Simulation summary

BEEF-vdW on rev-vdW-DF2 geometries gives an ordered monolayer of the alkene C13H24 (Si-H* + R-CH=CH2 → Si-CH2CH2R*, R = undec-10-enyl) on 2×1 reconstruction of Si(100) with one H at each end of every dimer (Γ = 3.38 molecules nm⁻², 2/cell) (remark: this kind of calculation missed its lab check; such changes were mostly too negative) a change in work function on coating (the step in the vacuum level, with no band bending) of -0.54 eV.
r2SCAN+rVV10 on rev-vdW-DF2 geometries gives an ordered monolayer of the phosphonic acid C10H6F17O3P (R-PO(OH)2 → RPO3H* + ½ H2, R = 1H,1H,2H,2H-perfluorodecyl) on pristine Cu(100) (Γ = 3.16 molecules nm⁻², 1/cell) (remark: this kind of calculation missed its lab check; such changes were mostly too negative) a change in work function on coating of 0.24 eV.
r2SCAN+rVV10 on rev-vdW-DF2 geometries gives an ordered monolayer of the carboxylic acid C5H10O2 (R-COOH → RCOO* + ½ H2, R = butyl) on pristine Ta(110) (Γ = 5.21 molecules nm⁻², 2/cell) (remark: this kind of calculation missed its lab check; such changes were mostly too negative; a carboxylate has bent over, and binds through its carbon too) a change in work function on coating of -2.46 eV.
rev-vdW-DF2 gives an ordered monolayer of the thiol C11H22S (R-SH → RS* + ½ H2, R = undec-10-enyl) on bare Mo(110) (4.09 molecules per nm², 2 per cell) (remark: this kind of calculation missed its lab check; such changes were mostly too negative) a change in work function on coating of -1.68 eV.
optB88-vdW on rev-vdW-DF2 geometries predicts that an ordered monolayer of the alkyne C14H26 (R-C≡CH → RCC* + ½ H2, R = dodecyl) on pristine Co(0001) (Γ = 4.76 molecules nm⁻², 1/cell) (remark: this kind of calculation missed its lab check; such changes were mostly too negative; noisy by about 0.05 eV) has a change in work function on coating of -1.34 eV.
rev-vdW-DF2 gives an ordered monolayer of the thiol C4H10S (R-SH → RS* + ½ H2, R = butyl) on pristine W(110) (Γ = 4.72 molecules nm⁻², 1/cell) (remark: this kind of calculation missed its lab check; such changes were mostly too negative) a change in work function on coating of -1.99 eV.
BEEF-vdW on rev-vdW-DF2 geometries gives an ordered monolayer of the sulfonic acid C6H6O3S (R-SO3H → RSO3* + H*, R = phenyl, H* on a surface anion) on bare (0001)-oriented α-Al2O3 substrate (Γ = 2.56 molecules nm⁻², 1/cell) (remark: this kind of calculation missed its lab check; such changes were mostly too negative) a change in work function on coating (the step in the vacuum level, with no band bending) of 0.29 eV.
BEEF-vdW on rev-vdW-DF2 geometries predicts that an ordered monolayer of the thiol C10H5F17S (R-SH → RS* + ½ H2, R = 1H,1H,2H,2H-perfluorodecyl) on pristine (100) face of TiN (Γ = 2.8 molecules nm⁻², 1/cell) (remark: this kind of calculation missed its lab check; such changes were mostly too negative) has a change in work function on coating of 1.64 eV.
rev-vdW-DF2 gives an ordered monolayer of the phosphonic acid C8H19O3P (R-PO(OH)2 → RPO3H* + ½ H2, R = octyl) on bare Ag(111) (3.97 molecules per nm², 2 per cell) (remark: this kind of calculation missed its lab check; such changes were mostly too negative) a change in work function on coating of -0.55 eV.
rev-vdW-DF2 gives an ordered monolayer of the phosphonic acid C2H7O3P (R-PO(OH)2 → RPO3H* + ½ H2, R = ethyl) on pristine Ru(0001) (Γ = 3.17 molecules nm⁻², 1/cell) (remark: this kind of calculation missed its lab check; such changes were mostly too negative) a change in work function on coating of -2.34 eV.
r2SCAN+rVV10 on rev-vdW-DF2 geometries predicts that an ordered monolayer of the phosphonic acid C2H7O3P (R-PO(OH)2 → RPO3H* + H*, R = ethyl, H* on a surface anion) on clean (-111) surface of monoclinic ZrO2 (Γ = 4.51 molecules nm⁻², 2/cell) (remark: this kind of calculation missed its lab check; such changes were mostly too negative; a proton has passed between the heads, so the equation gives their average form) has a change in work function on coating (the step in the vacuum level, with no band bending) of -1.08 eV.
optB88-vdW on rev-vdW-DF2 geometries gives an ordered monolayer of the carboxylic acid C5H10O2 (R-COOH → RCOO* + H*, R = butyl, H* on a surface anion) on pristine (111) face of Cu2O (Γ = 4.84 molecules nm⁻², 3/cell) (remark: this kind of calculation missed its lab check; such changes were mostly too negative; a non-stoichiometric surface may be more stable; not every molecule is bonded to the surface; protons moved, so the layer isn't quite the equation's product; includes a rearrangement of the surface) a change in work function on coating (the step in the vacuum level, with no band bending) of -1.20 eV.